Computed values

formula & symmetry & theory & ΔH$_{f}$ [eV/atom] \\
\hline
Bi$_{2}$S$_{2}$Te & I4/mmm & GGA-PBEsol & -0.2 \\
Sc-Zr-Ti-Ag compound Sc$_{2}$ZrTiAg$_{8}$ & I4/mmm & r²SCAN & -0.2 \\